Calculated properties

crystal & space group & case & method & result \\
\hline
BaPb3S4 (barium lead sulfide) & Cmmm & uniaxial [010] strain of -1.6% & r2SCAN & energy relative to the unstrained cell 2.964 meV/atom; uniaxial stress, positive in tension -2.168 GPa \\
LaInF6 (lanthanum indium fluoride) & Fm-3m & +2% (001) biaxial strain, out-of-plane dimension fixed & WC & energy relative to the unstrained cell 9.988 meV/atom; mean in-plane stress, positive in tension 3.621 GPa \\
ordered Zn0.5Hg0.5Te & P3m1 & under biaxial strain of -1.5% in the (11-20) plane & SevenNet-l3i5 (machine-learned potential) & energy relative to the unstrained cell 2.731 meV/atom; mean in-plane stress, positive in tension -0.862 GPa \\
tetragonal PbTiO3 & - & +4.5% (110) biaxial strain, out-of-plane dimension fixed & LDA & energy relative to the unstrained cell 36.30 meV/atom; mean in-plane stress, positive in tension 9.482 GPa \\
Pd & Fm-3m & under biaxial strain of +0.75% in the (111) plane & MEAM (force field) & energy relative to the unstrained cell 1.409 meV/atom; mean in-plane stress, positive in tension 1.995 GPa \\
CaZnOS & P63mc & uniaxial [11-20] strain of -0.75% & r2SCAN+D3(BJ) & energy relative to the unstrained cell 0.324 meV/atom; uniaxial stress, positive in tension -0.817 GPa \\
Mg2Cd2Hg2TeS5 & C2 & uniaxial [010] strain of -1.5% & MACE-MPA-0 (machine-learned potential) & energy relative to the unstrained cell 0.379 meV/atom; uniaxial stress, positive in tension -0.293 GPa \\
CsRbH4N2 & Pm & +1.5% biaxial strain in the (001) plane & PBEsol & energy relative to the unstrained cell 0.387 meV/atom; mean in-plane stress, positive in tension 0.220 GPa \\
Mg5SSe4 & I4/mmm & -0.75% biaxial strain in the (001) plane & r2SCAN & energy relative to the unstrained cell 1.034 meV/atom; mean in-plane stress, positive in tension -1.131 GPa \\
Cu2InAlS4 (copper indium aluminum sulfide) & I-42m & uniaxial [001] strain of -4.5% & AM05 & energy relative to the unstrained cell 6.721 meV/atom; uniaxial stress, positive in tension -2.312 GPa \\
MgS2 (magnesium sulfide) & Pa-3 & under biaxial strain of +2% in the (001) plane & PBEsol & energy relative to the unstrained cell 5.915 meV/atom; mean in-plane stress, positive in tension 2.480 GPa \\
chalcopyrite CdSiAs2 & - & under biaxial strain of -1% in the (100) plane & PET-MAD-S 1.6 (machine-learned potential) & energy relative to the unstrained cell 1.425 meV/atom; mean in-plane stress, positive in tension -0.946 GPa \\
ordered Hf0.75Ti0.25O2 & C2/m & under biaxial strain of -1.6% in the (001) plane & r2SCAN+D3(BJ) & energy relative to the unstrained cell 6.141 meV/atom; mean in-plane stress, positive in tension -5.144 GPa \\
ordered Cd0.2Mg0.8O & I-4m2 & shear strain of +6.75% between the [001] and [100] directions & PBEsol & energy relative to the unstrained cell 10.57 meV/atom; shear stress 3.985 GPa \\
NbCoSi (niobium cobalt silicide) & F-43m & uniaxial [111] strain of +4.5% & BEEF-vdW & energy relative to the unstrained cell 22.71 meV/atom; uniaxial stress, positive in tension 10.84 GPa \\
Ba2Ag2S2Se & C2/m & +3% (001) biaxial strain, out-of-plane dimension fixed & SevenNet-l3i5 (machine-learned potential) & energy relative to the unstrained cell 14.87 meV/atom; mean in-plane stress, positive in tension 2.533 GPa \\